O_N-Hf_Al in AlN (aluminum nitride) (charge -1, spin 1/2, about Cs symmetry, nucleus: N with 4 Al at 1.87 to 1.94 Å, 4.12 Å from the atom with the most spin, mean of 2 alike) was studied in HSE, where its isotropic ¹⁴N hfcc equals 6.07 MHz, its ¹⁴N dipolar HFCC A_dip (A∥ = A_iso + 2A_dip) equals 0.80 MHz, its ¹⁴N nuclear quadrupole coupling constant equals -0.27 MHz, its asymmetry of the EFG tensor equals 0.55, its net unpaired spin inside the atomic Voronoi polyhedron equals 0.015 electrons and its s contribution to the site's PAW-sphere spin magnetisation equals 0.002 electrons. Nb on Ga's site in wurtzite GaN (P63mc) (charge 0, spin 1, about C3v symmetry, nucleus: N with 4 Ga at 1.94 to 1.95 Å, 4.44 Å from the atom with the most spin, mean of 6 alike) was studied in DD-PBE0 on HSE06 geometries, where its isotropic ¹⁴N hfcc equals 0.83 MHz, its ¹⁴N dipolar HFCC A_dip (A∥ = A_iso + 2A_dip) equals 0.10 MHz, its ¹⁴N nuclear quadrupole coupling constant equals -0.10 MHz and its net unpaired spin inside the atomic Voronoi polyhedron equals 0.003 electrons.